compound  case  method  remark  result
Cl at the Σ11 (113) symmetric tilt boundary about [1-10] in fcc Cu  substitutional at Cu site, 1.18 solute atoms/nm²  PBEsol + Landauer transport  the same calculation in r2SCAN missed its lab check on pure metals' clean boundaries; may not be converged  ΔRA relative to the clean boundary 0.17 fΩ m²; AR 0.235 fΩ m²; mean electron reflection probability 21.1 %; Landauer conductance per unit cross-sectional area 0.8974 ×10¹⁵ S/m²
B-decorated Σ19 (116)/[1-10] STGB in BCC Mo  interstitially segregated, 3.27 solute atoms per square nanometre  PBEsol + Landauer transport  the same calculation in r2SCAN missed its lab check on pure metals' clean boundaries; may not be converged  ΔRA relative to the clean boundary 0.028 fΩ m²; AR 0.848 fΩ m²; mean electron reflection probability 51.9 %; Landauer conductance per unit cross-sectional area 0.6125 ×10¹⁵ S/m²
interstitial C at the (8 -9 1 5)/(4 -3 -1 -15) asymmetric grain boundary (86°) of hcp Ru  84 sites prescreened with a machine-learned potential, this one at rank 35 from the most stable, 0.97 solute atoms per square nanometre  LAK + Landauer transport  the same calculation in r2SCAN missed its lab check on pure metals' clean boundaries  ΔRA relative to the clean boundary 0.055 fΩ m²; AR 0.877 fΩ m²; mean probability of electron backscattering into the (8 -9 1 5) grain for incidence from that grain 56.2 %; mean probability of electron backscattering into the (4 -3 -1 -15) grain for incidence from that grain 61.9 %; Landauer conductance per unit cross-sectional area 0.6733 ×10¹⁵ S/m²